Calculated properties

Q: What does transition-state theory on ωB97M-V//r2SCAN+rVV10 give for the reaction O-H* + SiMe2(nBu)(NMe2) → O-SiMe2(nBu)* + HNMe2 (SiMe2(nBu)(NMe2) = butyl(dimethylamino)dimethylsilane) on amorphous SiO2 with 4.1 OH per nm² (1.45 nm² cell, gas at 10 Pa) (remark: r2SCAN+rVV10 missed its lab check on sticking probabilities; one patch of a glass that a learned potential made; the slab has a lower form; with estimated vibrations)?
A: The common logarithm of the net per-site reaction rate in s⁻¹ at 150 °C, competition from other reactions ignored is 2.6, the common logarithm of the net per-site reaction rate in s⁻¹ at 250 °C, competition from other reactions ignored is 1.4, the common logarithm of the net per-site reaction rate in s⁻¹ at 350 °C, competition from other reactions ignored is 0.6 and the common logarithm of the net per-site reaction rate in s⁻¹ at 450 °C, competition from other reactions ignored is 0.0.